Relaxed structures from a DFT study of one impact of a neutral 25 eV Ar atom on Ge(100)-(2×1), with one Cl on each dimer atom; incident along the normal, on a line that passes 0.71 Å from Ge 2.6 Å below the top and 1.29 Å from Ge 4.0 Å below the top

They can include metastable forms, forms that only their symmetry keeps from distorting, and reference structures, such as a clean host or a free molecule. Many lattices were held, and may come from another functional. Learned potentials proposed many of the starting structures, and made any amorphous part.

A slab after an impact (16 Cl, 144 Ge and 32 H atoms), relaxed in r2SCAN with the first 64 atoms held:
192
Lattice="11.3135 11.3135 0 -11.3135 11.3135 0 0 0 28.1" pbc="T T F"
H -0.846 1.982 2
H 0.846 3.674 2
H -3.676 4.809 2.005
H 1.982 4.811 2
H -1.98 6.505 2.005
H 3.675 6.503 2
H -6.503 7.639 2
H -0.848 7.637 2.005
H 4.811 7.639 2
H -4.811 9.331 2
H 0.848 9.333 2.005
H 6.503 9.331 2
H -9.333 10.465 2.005
H -3.675 10.467 2
H 1.98 10.465 2.005
H 7.639 10.467 2
H -7.637 12.162 2.005
H -1.982 12.16 2
H 3.676 12.162 2.005
H 9.331 12.16 2
H -6.505 13.294 2.005
H -0.846 13.296 2
H 4.809 13.294 2.005
H -4.809 14.99 2.005
H 0.846 14.988 2
H 6.505 14.99 2.005
H -3.676 16.122 2.005
H 1.982 16.124 2
H -1.98 17.818 2.005
H 3.675 17.816 2
H -0.848 18.951 2.005
H 0.848 20.647 2.005
Ge 0 2.828 2.937
Ge -2.828 5.657 2.937
Ge 2.828 5.657 2.937
Ge -5.657 8.485 2.937
Ge 0 8.485 2.937
Ge 5.657 8.485 2.937
Ge -8.485 11.313 2.937
Ge -2.828 11.313 2.937
Ge 2.828 11.313 2.937
Ge 8.485 11.313 2.937
Ge -5.657 14.142 2.937
Ge 0 14.142 2.937
Ge 5.657 14.142 2.937
Ge -2.828 16.97 2.937
Ge 2.828 16.97 2.937
Ge 0 19.799 2.937
Ge 1.414 1.414 4.351
Ge -1.414 4.243 4.351
Ge 4.243 4.243 4.351
Ge -4.243 7.071 4.351
Ge 1.414 7.071 4.351
Ge 7.071 7.071 4.351
Ge -7.071 9.899 4.351
Ge -1.414 9.899 4.351
Ge 4.243 9.899 4.351
Ge 9.899 9.899 4.351
Ge -4.243 12.728 4.351
Ge 1.414 12.728 4.351
Ge 7.071 12.728 4.351
Ge -1.414 15.556 4.351
Ge 4.243 15.556 4.351
Ge 1.414 18.384 4.351
Ge -0.005 5.649 5.746
Ge 5.62 5.694 5.718
Ge -5.654 11.314 5.749
Ge 0.036 11.278 5.718
Ge -2.828 14.143 5.733
Ge -0.008 16.983 5.736
Ge -5.669 5.675 5.781
Ge -8.481 8.493 5.753
Ge -2.838 8.508 5.788
Ge 2.818 8.476 5.752
Ge 8.467 8.508 5.755
Ge -11.299 11.304 5.781
Ge 5.64 11.313 5.751
Ge -8.461 14.131 5.788
Ge 2.835 14.14 5.757
Ge 8.48 14.141 5.75
Ge -1.348 12.724 7.059
Ge -4.251 15.623 7.062
Ge 1.442 15.608 7.126
Ge -1.382 18.433 7.129
Ge 1.375 4.221 7.166
Ge -1.433 7.03 7.166
Ge -7.062 7.143 7.201
Ge 4.191 7.053 7.173
Ge 1.396 9.849 7.172
Ge -9.83 9.912 7.202
Ge 7.018 9.887 7.173
Ge -4.239 9.98 7.208
Ge -6.99 12.729 7.208
Ge 4.216 12.69 7.174
Ge 9.863 12.712 7.169
Ge 7.052 15.524 7.17
Ge 0.031 14.155 8.459
Ge -2.824 17.011 8.457
Ge -0.044 2.811 8.586
Ge -2.847 5.615 8.587
Ge 2.776 5.623 8.588
Ge -0.031 8.431 8.588
Ge 5.597 8.463 8.585
Ge -5.652 8.576 8.65
Ge 2.799 11.261 8.585
Ge 8.427 11.305 8.574
Ge -2.768 11.445 8.56
Ge 5.641 14.092 8.576
Ge -5.525 14.199 8.564
Ge 2.813 17.02 8.576
Ge 0.042 19.793 8.579
Ge -8.397 11.322 8.652
Ge -3.476 13.491 9.777
Ge -1.624 15.354 9.766
Ge -4.273 7.055 9.948
Ge -1.485 9.879 9.918
Ge 9.867 9.867 9.901
Ge 1.338 12.699 9.901
Ge -7.092 15.484 9.921
Ge 4.2 15.534 9.901
Ge -4.275 18.318 9.901
Ge -9.918 12.703 9.95
Ge -1.46 4.198 10.058
Ge 1.374 7.026 10.065
Ge 4.197 9.861 10.057
Ge 7.02 12.683 10.063
Ge 1.363 18.341 10.078
Ge -6.942 10.031 10.216
Ge -0.1 11.276 11.303
Ge 11.27 11.278 11.293
Ge 2.761 14.111 11.254
Ge -5.69 16.87 11.302
Ge 5.605 16.941 11.292
Ge -2.869 19.744 11.257
Ge -2.894 8.476 11.359
Ge -8.496 14.076 11.365
Ge -0.19 16.789 11.409
Ge -0.053 5.597 11.495
Ge 2.786 8.442 11.497
Ge 5.596 11.266 11.513
Ge 8.424 14.09 11.498
Ge -8.484 8.502 11.575
Ge -5.588 11.376 12.093
Ge -3.768 13.193 12.119
Ge 1.369 4.116 12.836
Ge 4.219 6.925 12.803
Ge -1.539 7.025 12.821
Ge 7.049 9.733 12.803
Ge 1.268 9.871 12.804
Ge 9.856 12.59 12.821
Ge 4.064 12.717 12.8
Ge 1.328 15.404 12.768
Ge 6.916 15.517 12.81
Ge -1.573 18.305 12.765
Ge -4.532 15.412 12.945
Ge 4.233 18.247 12.865
Ge 1.26 21.217 12.861
Ge -1.556 12.424 12.953
Ge -4.205 9.644 13.117
Ge -7.32 12.762 13.115
Ge 6.113 7.828 14.038
Ge 8.924 10.675 14.039
Ge 2.172 11.766 14.042
Ge 0.354 13.549 14.038
Ge 5.011 14.585 14.041
Ge 3.203 16.365 14.034
Ge -3.419 17.324 14.041
Ge -0.613 20.177 14.035
Ge 0.353 2.274 14.113
Ge 3.143 5.166 14.128
Ge -3.376 5.998 14.094
Ge -0.491 8.79 14.126
Ge -5.194 7.72 14.214
Ge -9.24 11.771 14.215
Ge -2.251 10.516 14.309
Ge -6.444 14.719 14.301
Cl -0.159 2.851 16.124
Cl -2.761 5.45 16.084
Cl 2.633 5.781 16.126
Cl 0.149 8.244 16.105
Cl 5.652 8.354 16.079
Cl 8.444 11.209 16.073
Cl 2.706 11.304 16.08
Cl -0.044 14.123 16.078
Cl 5.549 14.101 16.073
Cl -2.843 16.923 16.079
Cl 2.726 16.883 16.071
Cl -0.091 19.691 16.068
Cl -8.76 11.246 16.248
Cl -5.685 8.183 16.26
Cl -5.885 14.321 16.346
Cl -2.639 11.074 16.355
